First-principles data

Crystal & Space group & Case & Functional & Remark & Isotropic ²⁹Si hyperfine coupling a [MHz] & Axial ²⁹Si hyperfine coupling b (A∥ = a + 2b) [MHz] \\
\hline
diamond cubic Si & Fd-3m & Mg on Si's site, charge 0, spin 1, about C3v symmetry, nucleus: Si with 3 Si at 2.33 Å and 1 Mg at 2.49 Å, 4.18 Å from the atom with the most spin & PBEsol on HSE06 geometries & rough, as it's sensitive to the k-mesh; the isotropic part lacks core polarization & 3.95 & 0.44 \\
zinc-blende silicon carbide & - & substitutional O on the C site paired with the C vacancy, 3C polytype, charge +1, spin 1/2, about Cs symmetry, nucleus: Si with 4 C at 1.88 to 1.91 Å, 3.06 Å from the atom with the most spin, mean of 2 alike & r²SCAN on HSE06 geometries & the isotropic part lacks core polarization & -8.29 & -1.25 \\
beta-silicon nitride & - & substitutional Zr on the Si site, charge -1, spin 1/2, about Cs symmetry, nucleus: Si with 4 N at 1.67 to 1.76 Å, 2.93 Å from the atom with the most spin, mean of 2 alike & DD-PBE0 on HSE06 geometries & the isotropic part lacks core polarization & -1.24 & -3.98 \\
alpha-quartz SiO2 & P3221 & vacancy of Si next to interstitial Li, charge -2, spin 1/2, about C1 symmetry, nucleus: Si with 4 O at 1.61 to 1.62 Å, 4.21 Å from the atom with the most spin & PBEsol on HSE06 geometries & HSE06, which gave the structure, may spread the hole too far; the isotropic part lacks core polarization & -4.40 & -0.56 \\